## intermetallic Y2MnPt3Ga4 in P-4m2, #115, neutral antisite gallium on the platinum sublattice (Ga_Pt) (5-fold site), 30-atom simulation cell
SOGGA results
density of states within about 0.4 eV of the Fermi level: 0.545 states/eV per atom
spin polarisation near the Fermi level: -9.61 %
net spin moment of the cell: 7.892 μB
largest spin moment on one atom: 2.950 μB

## Zn5S2SeTe2 in Cm, #8, (0 1 0) slab, film 6.0 angstroms in thickness
GAM results
remark: doubtful: it includes the strain energy of another functional's geometry
surface energy: 0.24 J/m²

## intermetallic MoCr in Fd-3m, #227
PBEsol results
volume: 13.3 Å³ per atom

## intermetallic La2PtZn3Ga4 in P-4m2, #115, neutral zinc vacancy (V_Zn) (5-fold site), 40-atom supercell, elemental reference states
PET-OMat-S (machine-learned potential) results
defect formation energy: 1.00 eV

## cesium indium chromium chloride (Cs2InCrCl6) in Fm-3m, #225
optPBE-vdW results
remark: not the ground state
largest spin moment on one atom: 2.871 μB

## iridium oxide in P4_2/mnm, #136
HSE06 results
density of states within about 0.2 eV of the Fermi level: 0.386 states/eV per atom

## intermetallic Pt3In2 in P6_3/mmc, #194, ruthenium at the indium position (Ru_In) (site 3 of 3), site fraction 1/16
r2SCAN results
density of states within about 0.4 eV of the Fermi level: 0.274 states/eV per atom
spin polarisation near the Fermi level: -8.15 %
net spin moment of the cell: 3.577 μB
largest spin moment on one atom: 2.448 μB

## K2H2VOF5 in C2/c, #15
PBEsol results
largest spin moment on one atom: 1.576 μB

## BiInSb2Se6 in Cm, #8
rVV10 results
lowest optical phonon at the zone centre (negative if imaginary): 41.93 cm⁻¹

## intermetallic Ti6Ru5Ir in Immm, #71, (0 0 1) slab, film 19.4 angstroms in thickness
MACE-MPA-0 (machine-learned potential) results
surface energy: 2.28 J/m²

## Na4MgGe2Se6 in C2
M05 results
calculated band gap: 3.82 eV
observed: band gap = 2.53 eV

## Ru2SbAsS2 in P21
LC-ωPBE results
calculated band gap: 6.36 eV

## ScZrRuFe in F-43m, (110) surface, 8.9 Å film
HSE06 results
remark: doubtful
work function: 4.23 eV

## potassium silver telluride (KAg3Te2) in C2/m, #12, (1 0 0) slab, film 15.7 angstroms in thickness
TM results
ionization potential: 3.96 eV

## NaSeAsS in Cc, #9, rubidium at the sodium position (Rb_Na), site fraction 1/8
PBEsol results
substitution energy: 0.28 eV

## intermetallic Hf5Al11 in P4mm, #99
PBEsol results
density of states within about 0.4 eV of the Fermi level: 0.382 states/eV per atom

## lanthanum silver aluminum germanide (La3AgAl3Ge2) in P31m, #157, neutral interstitial aluminum (Al_i), 27-atom simulation cell
N12 results
density of states within about 0.4 eV of the Fermi level: 0.542 states/eV per atom

## cobalt copper sulfide (Co3Cu3S8) in R-3m, #166, nickel at the copper position (Ni_Cu) (6-fold site), site fraction 1/6
PBEsol results
density of states within about 0.4 eV of the Fermi level: 0.518 states/eV per atom

## Pb3Sn2Se2Te3 in C2/m, #12, (1 0 0) slab, film 12.7 angstroms in thickness
HSE12 results
calculated band gap: 0.75 eV

## barium platinum germanide (BaPtGe3) in I4mm, #107
HSE06 results
density of states within about 0.4 eV of the Fermi level: 0.287 states/eV per atom

## A15 V3Ir, tungsten at the iridium position (W_Ir), site fraction 1/8
r2SCAN results
lattice constant a: 4.764 Å
mean distance from the doped site to its 12 nearest neighbours: 2.673 Å
change in volume per atom: 0.530 %

## Be2MgZnGe4N8 in Pm, #6
LDA results
remark: doubtful: it includes the strain energy of another functional's geometry
energy of formation: -0.67 eV per atom

## La2IrRhB2N2 in P-4m2, #115
PBEsol results
lowest optical phonon at the zone centre (negative if imaginary): 101.6 cm⁻¹

## tungsten trioxide in P4/nmm, #129, vanadium at the tungsten position, site fraction 1/8
HSE06 results
remark: doubtful
net spin moment of the cell: 0.500 μB
largest spin moment on one atom: 0.098 μB